First-principles data

HSE06 ΔSCF run on model structure 3 for the SiO₂-on-Si(001) system, Si atom (bonded to 1 H at 1.47 Å and 3 O at 1.61 to 1.64 Å; 3.6 Å into the amorphous SiO2 from the interface) in a stack (remark: atoms' shifts narrowly missed their lab check; one small model of the interface; the frozen core made Si's shifts 12% too large in test molecules; includes this model's interface dipole) finished: EB − ⟨EB⟩ for Si 2p (average taken inside the Si layer) = 3.64 eV